Calculated properties

HoHg (110) [Pm-3m]/WC (10-10) [P-6m2] junction | r2SCAN+rVV10 | work of separation per unit area: 3.18 J/m² | d_min (film–substrate): 2.45 Å | Φ(HoHg) − Φ(WC): -1.64 eV
Ni(111) on LaGaO3(100) (orthorhombic perovskite structure) | r2SCAN+rVV10 (remark: this method failed a lab check: a work of adhesion's change between two substrates) | interface separation energy: 1.60 J/m² | Wad (capped at 2γ_metal): 1.60 J/m² | wetting angle: 111 °
CaGa4O7 (20-1) [C2/c]/Bi2Te3 (0001) [R-3m] junction | r2SCAN+rVV10 | work of separation per unit area: 0.08 J/m² | d_min (film–substrate): 2.72 Å | dipole potential step across the interface: 0.92 eV
P63/mmc Ru(10-10) on I-4 Ni3P(110) | r2SCAN+rVV10 | work of separation per unit area: 4.19 J/m² | d_min (film–substrate): 2.26 Å | Φ(Ru) − Φ(Ni3P): -0.03 eV